Simulation summary

We ran r2SCANh on the scandium tungsten molybdenum nitride Sc15W16MoN48 (P1, no. 1) and found that its calculated Eg is 1.11 eV.